Calculated properties

According to HSE06 ΔSCF on r2SCAN+rVV10 geometries, a surface Hf atom (bonded to 3 O and 2 F, and to F of the adsorbate; 1.2 Å below the adsorbate-free surface's top heavy atom) beside reacted NF3 (split into NO (with O from the slab, with no bond to the surface) and 3 × F (on Hf)) on fluorinated (001)-oriented m-HfO2 slab with 7.6 bridge-bonded F atoms per nm² (coverage 0.95 per nm²) (remark: its lab check passed, but had no case like this; one of several forms of this termination; the surface is metastable, as it has a lower form; its calibration, in a metal, may not carry over; other products may be lower; less sure for a transition metal in a compound) has a Hf 4f7/2 core ionization energy (relative to the vacuum level of the surface with no adsorbate, calibrated using one experimental peak) of 23.66 eV.